Simulation summary

Formula	Space group	Case	Method	Remark	Result
Hg₄S₂SeTe	C2/m, monoclinic	-	LDA	doubtful: it includes the strain energy of another functional's geometry	formation energy from the elements -0.1 eV atom⁻¹
AlHI	Immm	on the lattice of InHI	r²SCAN	doubtful: it relaxed to a cell whose proportions differ from the given one's by over 8%; without LO-TO splitting	highest Γ-point phonon frequency 4393 cm^-1